DFT results

We ran r2SCAN meta-GGA on monoclinic Rb3Li(BF4)4 in Pm, #6 and found that its formation energy per atom is -3.2 eV/atom.
We ran r2SCAN meta-GGA on cubic LiAt in Fm-3m, #225 and found that its G is 12 GPa and its Young modulus is 29 GPa.
When triclinic FrWCl7 in P-1, #2 is calculated with r2SCAN meta-GGA, the formation energy per atom is -1.3 eV/atom.
We ran r2SCAN meta-GGA on orthorhombic RbLuSb2O7 in Ima2, #46 and found that its ρ_calc is 6.96 g/cm3 and its atomisation energy per atom is 4.89 eV/atom.
When triclinic Y2IrSe5 in P-1, #2 (ISPIN = 1) is calculated with r²SCAN+rVV10, the calculated bandgap is 0.0 eV.
We ran r2SCAN meta-GGA on Co2MnSi in P4/mmm and found that its net magnetization is 1.2 μB per atom. Experimentally, Co2MnSi (L2_1 Heusler, Fm-3m) has a saturation moment per atom of 1.25 μB.
We ran r²SCAN+rVV10 on monoclinic Fe3Sb2 in C2/m, #12 and found that its volume per atom is 17 Å³ per atom.
We ran r2SCAN meta-GGA on Co6ZnAl in P4/mmm and found that its largest site-resolved magnetic moment is 2.19 μ_B, its saturation magnetic polarisation J_s is 1.31 T, its abs(P(E_F)) is 52 % and its magnetic energy difference ΔE = E_other − E_FM (lowest-energy other order) is 195 meV per magnetic atom.
When hexagonal Hf3CdB4 in P-6m2, #187 is calculated with r2SCAN meta-GGA, the ρ_calc is 11.15 g/cm3, the energy above the lowest-energy combination of other phases is 23 meV/atom, the atomisation energy per atom is 6.42 eV/atom and the density of states at the Fermi level is 0.22 per eV per atom.
We ran r²SCAN+rVV10 on Bi6WO12 in R-3 and found that its ρ_calc is 9.37 g/cm3, its energy above the lowest-energy combination of other phases is 15 meV/atom and its atomisation energy per atom is 4.61 eV/atom.
We ran r2SCAN meta-GGA on V3PdSb4 in Cmcm and found that its B_0 is 94 GPa.
We ran r²SCAN+U on rhombohedral FeGaRh2O6 in R3, #146 and found that its formation energy per atom is -1.4 eV/atom.
When monoclinic Ti2Zn3Si in P2/m, #10 is calculated with r2SCAN meta-GGA, the volume per atom is 15 Å³ per atom.
We ran r²SCAN+rVV10 on monoclinic ZrAs2Se5 in C2/m, #12 and found that its volume per atom is 25 Å³ per atom.
When trigonal Bi2B9S9 in P-3m1, #164 is calculated with r²SCAN+rVV10, the volume per atom is 17 Å³ per atom.
When monoclinic BiGaO2(CO3) in P21/c, #14 is calculated with r²SCAN+rVV10, the volume per atom is 11 Å³ per atom.